Simulation summary

- tetragonal BaAl2ZrO6 [P4/mmm]: DFT (LDA) calculated band gap 1.7 eV
- monoclinic GeSi5N8 [Pm], -1.5% isotropic strain within the (001) plane: DFT-r2SCAN calculated band gap 4.6 eV